We ran r²SCAN+rVV10 on CuAg₂Sn₃Sb₃ (space group R3) and found that its mass density is 7.764 g/cm³, its average nearest-neighbour interatomic distance is 2.703 angstrom, its unit-cell edge length a is 7.139 angstrom, its c lattice constant is 14.55 angstrom, its mean separation ⟨d⟩ between copper and its 6 closest neighbors is 2.671 angstrom and its mean separation ⟨d⟩ between silver and its 6 closest neighbors is 2.861 angstrom.